First-principles data

Within ωB97M-V//ωB97X-D3(BJ), NbCl⁺ formation from gaseous NbFCl⁺ by neutral loss of F (remark: not checked against measurements) is found to have a D(0 K) of 5.63 eV.

Al(CH₃)-covered Al-terminated Al₃Ti(110) (1.4 nm² surface supercell) was studied in rev-vdW-DF2 (remark: at best metastable in rev-vdW-DF2), where its surface work function at 12.1 adsorbates/nm² equals 3.99 eV, its surface work function at 12.9 adsorbates/nm² equals 4.24 eV and its average Bader charge per adsorbate at a coverage of 12.9 nm⁻² equals -0.08 e.